First-principles data

With DFT-PBEsol, we obtain for V_Sr× (site 2 of 2) in Sr₃TiFe₂O₉ (space group P-3m1) (45-atom host supercell) a density of states within about 0.4 eV of the Fermi level of 0.281 states/eV per atom, a spin polarisation near the Fermi level of -16.51 %, a net spin moment of the cell of 17.84 μB and a largest spin moment on one atom of 2.454 μB.
Calculations on Si_In (site 3 of 4) in In₃AsSb₂ (space group P-4m2) (1 in every 12 substituted) with SCAN+rVV10 (remark: doubtful: it includes the strain energy of another functional's geometry) yield a substitution energy of 1.25 eV.
Calculations on Co_Si× in ThCr2Si2-type LaCo₂Si₂ (space group I4/mmm) (pure-element reservoirs, 25-atom supercell) with rMS-RPBEl (remark: doubtful: it includes the strain energy of another functional's geometry) yield a formation energy of 2.46 eV.
Experiment gives Ir (A1 (fcc), Fm-3m) a work function of 5.03 eV (thermionic emission). Calculations on a (0001)-oriented surface of iridium (space group P6₃/mmc) (4.4 Å thick film) with HISS yield a work function of 5.62 eV.
Calculations on WNi2Si3 (space group Pmc21) with optPBE-vdW yield a formation energy of -0.32 eV/atom.
Calculations on Hf3Rh2In3 (space group P-62m) with PET-OMat-S (machine-learned potential) yield a volume of 19.9 Å³/atom.
With r²SCAN+D3(BJ), we obtain for Si_Sb (10-fold site) in RbKAuSb (space group Amm2) (1 in every 8 substituted) a net spin moment of the cell of 1 μB and a largest spin moment on one atom of 0.206 μB.
With r²SCAN+SOC, we obtain for Ti_In× in Ti₃In (space group Pm-3m) (32-atom host supercell) a density of states within about 0.4 eV of the Fermi level of 1.252 states/eV per atom.
With rMS-RPBEl, we obtain for a (010)-oriented surface of Sc₆PtCu₅ (space group Cmmm) (20.5 Å thick film) (remark: doubtful: it includes the strain energy of another functional's geometry) a surface energy of 1.34 J/m2.
With DFT-PBEsol, we obtain for Cs₂IBr₃ (space group Cm) (remark: doubtful) a hole mass (harmonic mean over directions) of 0.934 m_e.
With DFT-r2SCAN, we obtain for S_Se× (site 1 of 2) in Cd₄SSe₃ (space group Amm2) (32-atom host supercell) a mean outward shift of the defect site's first shell of neighbours of -0.084 Å and a largest shift of a host atom of 0.091 Å.
With DFT-r2SCAN, we obtain for a 2D sheet of VPt₂S₄Te₂ (space group C2/m) (2-layer slab) a density of states within about 0.2 eV of the Fermi level of 0.130 states/eV per atom and a largest spin moment on one atom of 1.411 μB.
Calculations on a 2D sheet of B₂S₂O₉ (space group C2) (1 monolayer) with SOGGA yield a theoretical smallest direct gap of 7.470 eV.
Calculations on V_Cs× (5-fold site) in Cs₃MnO₃ (space group P1) (28-atom host supercell) with r²SCAN+rVV10 yield a net spin moment of the cell of 1 μB and a largest spin moment on one atom of 3.187 μB.
With optB88-vdW, we obtain for W_Zr in Hf₃ZrRh₂ (space group P4mm) (1 in every 4 substituted) a density of states within about 0.4 eV of the Fermi level of 0.706 states/eV per atom.
Calculations on V_Ru× in LaRu₂Ga₃ (space group P6/mmm) (36-atom host supercell) with DFT-r2SCAN yield a density of states within about 0.4 eV of the Fermi level of 0.756 states/eV per atom.
Calculations on a (11-20)-oriented surface of strontium hexafluorogermanate (space group R-3m) (3.6 Å thick film) with DFT-HSE06 yield a mean distance to the nearest neighbour of 1.894 Å, a distance between the film's outermost nuclei of 2.473 Å and a shortest distance between two atoms of 1.799 Å.
With DFT-r2SCAN, we obtain for RuInPb (space group Imma) a density of 10.40 g/cm³, a mean distance to the nearest neighbour of 2.801 Å, a lattice constant a of 6.277 Å, a lattice constant b of 6.585 Å, a lattice constant c of 6.539 Å and a mean distance from In to its 10 nearest neighbours of 3.061 Å.
Calculations on Au4Cu3In (space group C2/m) with DFT-r2SCAN yield a lattice constant a of 5.950 Å, a lattice constant b of 5.950 Å and a lattice constant c of 7.702 Å.
Calculations on V_Sn× (site 1 of 2) in Sn₄BiTe₅ (space group R-3m) (pure-element reservoirs, 30-atom supercell) with SevenNet-0 (machine-learned potential) yield a formation energy of 0.17 eV.
With DFT-r2SCAN, we obtain for the (100) surface of NaPdTl2F6 (space group I4/mmm) (11.9 Å film) a work function of 5.53 eV.
Calculations on a (101)-oriented surface of La₅AgIn₄ (space group P4/mmm) (10.9 Å thick film) with DFT-PBEsol yield a work function of 3.56 eV.
With SCAN+rVV10, we obtain for Co₃Ag₂ (space group P3m1) a density of states within about 0.4 eV of the Fermi level of 0.688 states/eV per atom, a spin polarisation near the Fermi level of -61.81 % and a largest spin moment on one atom of 2.029 μB.
Calculations on V_Se× (site 2 of 3) in Pb₇Se₆Te (space group R-3m) (pure-element reservoirs, 42-atom supercell) with DFT-PBEsol yield a formation energy of 2.20 eV.
With DFT-PBEsol, we obtain for In_Pd in SrPdAgGe₂ (space group I-4m2) (1 in every 5 substituted) a density of states within about 0.4 eV of the Fermi level of 0.395 states/eV per atom.
With DFT (LDA), we obtain for Sn_Ga (site 1 of 3) in In₃Ga₃P₅As (space group Pm) (1 in every 6 substituted) (remark: doubtful: it includes the strain energy of another functional's geometry) a substitution energy of 1.13 eV.
Calculations on Pt_Pd (next to 6 Cu and 8 Pd) in Pd₇Cu₄Ga (space group P-3m1) (1 in every 21 substituted) with DFT-HSE06 (remark: doubtful: it includes the strain energy of another functional's geometry) yield a substitution energy of 0.11 eV.
With DFT-PBEsol, we obtain for La₂Lu₄IrTe₂ (space group Amm2) (remark: doubtful: the cell and its end members may not have kept one structure) an energy of mixing from La6IrTe2 and Lu6IrTe2 in the P-62m structure of 119.6 meV/atom.
With DFT-HSE06, we obtain for Ga substituting for In in ZrNi4In (space group F-43m) (1 in 4) a density of states within about 0.4 eV of the Fermi level of 0.582 states/eV per atom.
Calculations on the (110) surface of Ti2MoCu (space group Fm-3m) (6.5 Å film) with DFT-r2SCAN yield a mean distance to the nearest neighbour of 2.603 Å, a distance between the film's outermost nuclei of 4.292 Å and a shortest distance between two atoms of 2.593 Å.
With DFT-HSE06, we obtain for Al_In× (site 3 of 3) in In₅AlP₆ (space group Pmm2) (pure-element reservoirs, 24-atom supercell) (remark: doubtful: it includes the strain energy of another functional's geometry) a formation energy of -0.66 eV.
Calculations on a neutral N vacancy in Ca2N (space group R-3m) (36-atom cell) with DFT (LDA) yield a density of states within about 0.4 eV of the Fermi level of 0.365 states/eV per atom.